Computed values

[PBEsol] Cd4SeTe3 (Pmm2): conduction-band effective mass = 0.05 m_e
[PET-OMat-S (machine-learned potential)] Sn2FeMn5 (Amm2), uniaxial strain ∥ [010]: +2%: energy difference ΔE with respect to the unstrained lattice = 3.433 meV atom⁻¹, uniaxial tensile stress (negative in compression) = 4.065 GPa
[PBEsol] Hf2MoC3 (P63mc): calculated density = 9.469 g/cm3, mean nearest-neighbour (NN) spacing = 2.055 Å, a = 3.560 Å, c = 15.63 Å, average Hf-site bond length (4 nearest neighbors) = 2.164 Å
[PBE] MnPtNi2 (Pmmm), -1% uniaxial strain along [001]: near-Fermi-level density of states (DOS, window half-width ≈ 0.2 eV) = 1.173 states/eV per atom, mean Fermi speed = 2.403 10⁵ m/s, spin polarisation of the electronic states near the Fermi level = -19.07 %, maximum atom-resolved spin moment = 3.494 μ_B, energy difference ΔE with respect to the unstrained lattice = 0.850 meV atom⁻¹, uniaxial tensile stress (negative in compression) = -2.384 GPa